Compound, Space group, System, Theory, Remark, Result
Ba2NH, "P-3m1, No. 164", -, PET-OMAD-S (machine-learned potential), -, K0 29 GPa
Ag2PdF4, P21/c, "(010) surface, 13.1 Å film", OFR2, -, ionization potential 5.77 eV
Zr2FeIn, -, "(110) film, about 9 Å thick (on the ordered crystal's own axes), with Ga for the outermost In", r2SCAN, -, work function Φ 3.95 eV
CoPTe, P21/c, "(100) surface, 11.5 Å film", MACE-MPA-0 (machine-learned potential), -, surface energy σ 0.30 J/m²
GdTaO4, P2/c, "Cd substituting for Gd, 1 in 4", DD-r²SCANH, -, theoretical maximum gap around the Fermi energy 4.997 eV; theoretical ε(lowest unoccupied) − ε(highest occupied) 0.759 eV; total spin moment ms of the cell 20 μ_B; maximum local spin moment 6.950 μ_B
Cu4BaP2, "R-3m, No. 166", -, r2SCAN, -, ΔEf -0.45 eV/atom
Rb2TlFeO4, I-4, -, PBEsol0, not the ground state, net magnetic moment μ 0.62 μB/atom
Tl8S2TeSe, P-1, -, PBEsol, -, theoretical band gap 0.00 eV
Hf2VS3Se3, P1, -, LDA, -, density of states N(E) averaged over approximately EF ± 0.4 eV 0.459 states/eV per atom; electron spin polarization in an energy window around EF 67.44 %; maximum local spin moment 1.097 μ_B
Mo3S2Se4, "Cm, No. 8", -, rVV10, -, atomic volume 20.3 Å3/atom
Ga2AlZn3Hf, "C2/m, No. 12", -, r²SCAN+SOC, -, theoretical band gap 0.00 eV
Ti3Co2Ga3, P-62m, "(10-10) surface, 11.4 Å film", r²SCAN+rVV10, -, work function Φ 4.17 eV
Zn2Cd2S3Se(11-20) surface, "R3m, No. 160", 10.0 Å film, HISS, -, conduction band minimum below the vacuum level 3.70 eV
AlScO3 perovskite, -, "Co substitutional on Sc (Co(Sc)), 1 in 8", GW (G₀W₀@r²SCAN), -, theoretical ε(lowest unoccupied) − ε(highest occupied) 2.777 eV
La2Zn2AsSbO2, P4mm, -, SevenNet-0 (machine-learned potential), -, Voigt–Reuss–Hill shear modulus 24.18 GPa; aggregate Young's modulus Y (VRH) 63.80 GPa; C11 111.8 GPa; C12 46.89 GPa; C13 40.00 GPa; C33 69.42 GPa
GaPt2SrGe(100) surface, "P4/nmm, No. 129", 6.5 Å film, r2SCAN, doubtful, density of states N(E) averaged over approximately EF ± 0.2 eV 0.375 states/eV per atom
Hf5Co2Au, I4/mcm, "Cu substituting for Au, 1 in 4", r²SCAN+SOC, -, ΔE_sub 1.26 eV
MgOsO4, Cmmm, -, SevenNet-0+D3(BJ) (machine-learned potential), -, atomic volume 11.0 Å3/atom
Cr2LaSi2C, "P4/mmm, No. 123", "neutral O interstitial (O(i)), 24-atom cell", AM05, -, density of states N(E) averaged over approximately EF ± 0.4 eV 0.707 states/eV per atom; electron spin polarization in an energy window around EF 7.76 %; total spin moment ms of the cell 4.361 μ_B; maximum local spin moment 0.745 μ_B
Cu2Ba2SSe2, "C2/m, No. 12", "Ni substitutional on Cu (Ni(Cu)), 1 in 8", r²SCAN+rVV10, doubtful: it includes the strain energy of another functional's geometry, ΔE_sub 0.56 eV
Ir2CaSiGe, "P4/nmm, No. 129", "neutral Ir antisite on the Ge site (Ir(Ge)), 30-atom cell", r2SCAN, -, average outward displacement of the defect's nearest neighbors 0.068 angstrom; maximum change in position of a host atom 0.076 angstrom
MnIrBa2O6, "Fm-3m, No. 225", "neutral Mn monovacancy (V(Mn)), 40-atom cell, from the pure elements", r²SCAN-L, doubtful: it includes the strain energy of another functional's geometry, formation enthalpy 3.90 eV
MoWS2Se2, "Pmn21, No. 31", "Sc substitutional on W (Sc(W)), 1 in 4", r²SCAN+rVV10, "doubtful: the moment doesn't fit the electron count, so bands are partly filled on this k-mesh", total spin moment ms of the cell 2.062 μ_B; maximum local spin moment 0.336 μ_B
GaPd2Sc(10-10) surface, "P63/mmc, No. 194", 11.1 Å film, PBEsol, -, theoretical band gap 0.00 eV